Crystal  Case  Method  Remark  Result
hydroxylated monoclinic HfO2(-111) surface (2.3 terminal OH/nm², 2.3 bridging OH/nm²)  O atom (in C4FeO4; bonded to C; one of 2 alike) of the adsorbed product of the step Fe(CO)5 → Fe(CO)4* + CO, at a coverage of 0.76/nm²  r2SCAN on r2SCAN+rVV10 geometries  the product may have lower forms  ground-state QTAIM charge of O -1.14 e
corundum (aluminum oxide)  pair made of a vacancy on the oxygen sublattice and a calcium-for-aluminum substitution (VO–CaAl), charge +1, atom: O with 3 Al at 1.82 to 1.90 Å and 1 Ca at 2.49 Å, 2.5 Å from the defect  r2SCAN  -  O Bader charge q (ground state) -1.64 e; O Bader charge variation ΔQ with respect to the perfect lattice 0.03 e
clean h-La2O3(0001) surface  surface O atom (bonded to H and 3 La; 0.5 Å above the adsorbate-free surface's top heavy atom) beside reacted HF (split into F (on La) and H (on O)), at a coverage of 0.83/nm²  r2SCAN on r2SCAN+rVV10 geometries  other products may be lower  ground-state QTAIM charge of O -1.38 e